compound; space group; case; functional; remark; substitution energy [eV]
Ni2MoSi2; P4/mbm; Zn dopant on a Si site, 1 in 12; PET-OMat-S (machine-learned potential); -; 0.77
Y2LaMg9; R-3m; Ba dopant on a La site, 1 in 4; r2SCAN+SOC; doubtful: it includes the strain energy of another functional's geometry; 0.20
Ag2SrLi2P2; R-3m; Sn dopant on a P site, 1 in 8; DFT (PBEsol); -; 1.31
TiHfN; P3m1; C dopant on a N site, 1 in 9; r2SCAN-L; doubtful: it includes the strain energy of another functional's geometry; 1.87
Ga8Ag3Y3; C2/m; Lu dopant on an Y site (17-fold site), 1 in 6; AM05; doubtful: it includes the strain energy of another functional's geometry; 0.36
Ti2CaO4; Cmcm; Bi dopant on a Ca site, 1 in 6; r2SCAN+D3(BJ)-ATM; -; 7.10
MoW2Nb; F-43m; Ti dopant on a W site (next to 4 Mo and 4 W), 1 in 16; DFT (PBEsol); -; -0.13
Ga7BAs4Sb4; Amm2; Fe dopant on a Ga site (site 3 of 5), 1 in 14; r2SCAN+rVV10; doubtful: it includes the strain energy of another functional's geometry; 1.60
Sr3AsSb; Pmmn; S dopant on an As site, 1 in 6; PET-OMat-S (machine-learned potential); -; -1.18
ordered In0.8Ga0.2P0.4As0.6; P1; Ge dopant on a P site (next to 1 Ga and 3 In), 1 in 6; hybrid DFT (HSE06); doubtful: it includes the strain energy of another functional's geometry; 1.76
4H-Ge; P63/mmc; Ti substituting for Ge (site 2 of 2), 1 in 32; DFT (r2SCAN); -; 1.33
Ag5Pd; Cmmm; Ni dopant on a Pd site, 1 in 6; DFT (r2SCAN); -; 1.22
Al2Zn2Ca; Cmme; Ge dopant on an Al site (5-fold site), 1 in 12; DFT-LDA; doubtful: it includes the strain energy of another functional's geometry; -0.48
LaCo4B4; P42/n; Lu substituting for La, 1 in 4; mBEEF; doubtful: it includes the strain energy of another functional's geometry; -0.63
γ-Ti3O5; -; Bi dopant on a Ti site (site 1 of 2), 1 in 12; hybrid DFT (HSE06); doubtful: the run may have ended in a false, metastable or unconverged electronic or spin state; 6.02
Al3Cu2; P-3m1; Hf dopant on an Al site (11-fold site), 1 in 27; DFT (r2SCAN); doubtful; 0.64
Cu3AgLa2; Fmmm; Au dopant on an Ag site, 1 in 6; N12; doubtful: it includes the strain energy of another functional's geometry; -0.97
ZnMgSr; P-6m2; Cd dopant on a Zn site, 1 in 12; hybrid DFT (HSE06); -; -0.26
TaSi2; P3_112; Bi dopant on a Ta site, 1 in 9; DFT (r2SCAN); -; 6.82
ordered Cd0.25Hg0.75Se; Pmn2_1; P dopant on a Se site (site 1 of 3), 1 in 16; MACE-MPA-0 (machine-learned potential); -; 0.96
In2CaO4; Cmcm; N dopant on an O site (next to 2 Ca and 3 In), 1 in 16; SevenNet-0 (machine-learned potential); -; 4.48
ordered In0.75Ga0.25P0.5As0.5; R3m; Ge dopant on an As site (site 3 of 4), 1 in 12; hybrid DFT (HSE06); -; 1.63
IrCu2O5; C2/c; S substituting for O (2-fold site), 1 in 30; DFT (r2SCAN); -; 2.14
In4Pd5Pt4; P-1; Al dopant on an In site, 1 in 8; DFT (r2SCAN); -; -0.75